{"formula": "H_i near the m-ZrO2(001)/a-SiO2 interface", "case": "amorphous SiO2 layer, 6.3 Å away from interface 1, bonded to 1 oxygen when the charge is +1 and to 1 silicon when it is -1", "xc": "HSE06", "remark": "one site in one model; this method missed its lab check", "isotropic H-1 hyperfine coupling of the atom with the most spin (charge state 0) [MHz]": 1458.7}
{"formula": "interstitial H near the interface of SiO2 on the polar faces of GaN", "case": "2.2 Å into the GaN from interface 2, the N face, (000-1), of GaN against SiO2, bonded to 1 N at charge +1, bonded to 3 Ga at charge -1", "xc": "HSE06", "remark": "one site in one model; this method missed its lab check", "isotropic H-1 hyperfine coupling of the atom with the most spin (charge state 0) [MHz]": 1109.7}
{"formula": "interstitial H near the a-HfO2/a-In2O3 interface", "case": "amorphous In2O3 layer, 6.8 Å away from interface 2, bonded to 1 oxygen when the charge is +1 and to 2 indium when it is -1", "xc": "HSE06", "remark": "one site in one model; this method missed its lab check", "isotropic H-1 hyperfine coupling of the atom with the most spin (charge state 0) [MHz]": 1149.1}
{"formula": "interstitial hydrogen close to the interface between Al2O3 and GaN(0001)", "case": "N-face (000-1) GaN against a-Al2O3, interface 2, 2.0 Å into the amorphous side, neighbours 1 O (charge +1) or 2 Al (charge -1)", "xc": "HSE06", "remark": "one site in one model; this method missed its lab check", "isotropic H-1 hyperfine coupling of the atom with the most spin (charge state 0) [MHz]": 1272.0}
{"formula": "interstitial H near the a-HfO2/a-InGaZn4O7 interface", "case": "amorphous HfO2 layer, 4.7 Å away from interface 1, bonded to 1 oxygen when the charge is +1 and to 3 hafnium when it is -1", "xc": "HSE06", "remark": "one site in one model; this method missed its lab check", "isotropic H-1 hyperfine coupling of the atom with the most spin (charge state 0) [MHz]": 828.3}
{"formula": "interstitial H near the interface of nitrided SiO2 on 4H-SiC(11-20)", "case": "amorphous SiO2 layer, 5.5 Å away from interface 1, bonded to 1 oxygen when the charge is +1 and to 1 silicon when it is -1", "xc": "HSE06", "remark": "one site in one model; this method missed its lab check", "isotropic H-1 hyperfine coupling of the atom with the most spin (charge state 0) [MHz]": 1453.2}
{"formula": "interstitial H near the a-HfO2/a-Al2O3 interface", "case": "amorphous Al2O3 layer, 0.3 Å away from interface 2, bonded to 1 oxygen when the charge is +1 and to 2 hafnium when it is -1", "xc": "HSE06", "remark": "one site in one model; this method missed its lab check", "isotropic H-1 hyperfine coupling of the atom with the most spin (charge state 0) [MHz]": 864.8}